Simulation summary

According to DFT-PBE, cubic Si3N4 (remark: doubtful: it includes the strain energy of another functional's geometry) has a ΔE relative to P63/m of 144.6 meV per atom.
According to r2SCAN+D3(BJ), cubic Ge3N4 (I-43d, No. 220) (remark: doubtful: it includes the strain energy of another functional's geometry) has a ΔE relative to P63/m of 43.42 meV per atom.